Simulation summary

When magnesium germanium nitride (I$\bar{4}$2d) is calculated with DFT-PBEsol, the hole mass (harmonic mean over directions) is 0.535 m_e, the shear modulus (Hill average) is 79.39 GPa, the Young's modulus (Hill average) is 203.8 GPa, the elastic constant C11 is 246.7 GPa, the elastic constant C12 is 101.9 GPa and the elastic constant C13 is 137.0 GPa.
When Fr$_{2}$Au$_{6}$Se$_{3}$S (Cm) is calculated with DFT (r2SCAN), the hole mass (harmonic mean over directions) is 0.668 m_e, the shear modulus (Hill average) is 4.96 GPa, the Young's modulus (Hill average) is 13.07 GPa, the highest zone-centre vibration of the computed cell is 323.7 cm⁻¹, the energy of mixing from FrAu3Se2 and FrAu3S2 in the P-3m1 structure is 1.176 meV/atom and the Poisson's ratio (Hill average) is 0.319.
We ran DFT (r2SCAN) on CsInS$_{2}$ (R$\bar{3}$m) and found that its hole mass (harmonic mean over directions) is 0.741 m_e.
When Cd$_{2}$Be$_{2}$SSe$_{3}$ (Amm2) is calculated with DFT (r2SCAN), the hole mass (harmonic mean over directions) is 0.367 m_e.
We ran DFT (r2SCAN) on NaBZrO$_{4}$ (I$\bar{4}$) and found that its hole mass (harmonic mean over directions) is 2.980 m_e.
When K$_{2}$Li$_{2}$SeTe (P4mm) is calculated with DFT (LDA) (remark: doubtful), the hole mass (harmonic mean over directions) is 0.798 m_e.
We ran DFT-PBEsol on chalcopyrite zinc silicon nitride and found that its hole mass (harmonic mean over directions) is 1.180 m_e, its shear modulus (Hill average) is 120.2 GPa, its Young's modulus (Hill average) is 303.3 GPa, its elastic constant C11 is 315.4 GPa and its elastic constant C12 is 150.3 GPa.
We ran DFT-PBEsol on Ag$_{2}$Au$_{2}$SnPbO$_{4}$ (C2) (remark: doubtful) and found that its hole mass (harmonic mean over directions) is 0.440 m_e.
When Ca2AuN (R-3m) is calculated with DFT (LDA) (remark: doubtful), the hole mass (harmonic mean over directions) is 2.076 m_e.
When KBiIn$_{2}$I$_{5}$Cl (P1) is calculated with DFT-PBEsol, the hole mass (harmonic mean over directions) is 1.966 m_e, the shear modulus (Hill average) is 1.88 GPa, the Young's modulus (Hill average) is 5.34 GPa, the Poisson's ratio (Hill average) is 0.420 and the longitudinal speed of sound in a polycrystal is 1.749 km/s.
When Ag$_{2}$LaYSe$_{4}$ (P2/m) is calculated with DFT-PBEsol (remark: doubtful), the hole mass (harmonic mean over directions) is 0.465 m_e.
We ran DFT-PBEsol on Ba$_{2}$Mg$_{2}$As$_{2}$O (I4/mmm) (remark: doubtful: the gap is so narrow that the bands may be inverted) and found that its hole mass (harmonic mean over directions) is 0.365 m_e.
We ran r2SCAN+D3(BJ) on Ga$_{5}$Al$_{3}$TeSe$_{7}$ (P3m1) and found that its hole mass (harmonic mean over directions) is 0.280 m_e.
We ran MGGAC on SnBr$_{2}$I$_{2}$ (C2/c) and found that its hole mass (harmonic mean over directions) is 2.171 m_e.
When MgPbSSe (P$\bar{6}$m2) is calculated with DFT (LDA), the hole mass (harmonic mean over directions) is 0.288 m_e, the shear modulus (Hill average) is 28.18 GPa, the Young's modulus (Hill average) is 73.96 GPa, the elastic constant C11 is 91.60 GPa and the elastic constant C12 is 47.62 GPa.
When Hg$_{2}$Zn$_{4}$S$_{5}$Se (R3m) is calculated with TASK, the hole mass (harmonic mean over directions) is 0.501 m_e.